DFT results

| Crystal | Space group | Functional | Result |
|---|---|---|---|
| ScPdAg | Fmm2 | r²SCAN | mass density 8.128 g cm⁻³; average nearest-neighbor distance 2.812 Å; avg. distance from Pd to its 10 NNs 2.870 Å |
| TiVW | No. 156 | PBEsol | density of electronic states g(E) within roughly 0.2 eV on either side of the Fermi level 1.238 states/eV per atom; average vF 2.879 10⁵ m/s; modulus of rigidity (Hill average) 65.22 GPa; Young's modulus (Voigt–Reuss–Hill average) 176.7 GPa; elastic stiffness coefficient c11 279.1 GPa; elastic stiffness coefficient c12 182.5 GPa |
| CuCrSe2 | R3m | mTASK | density of electronic states g(E) within roughly 0.2 eV on either side of the Fermi level 0.176 states/eV per atom; average vF 2.935 10⁵ m/s; spin polarisation of the electronic states near the Fermi level 92.80 %; largest on-site spin moment 3.604 Bohr magnetons |
| Ge8Hf2LuSc | No. 8 | r²SCAN | heat of formation -0.55 eV/atom |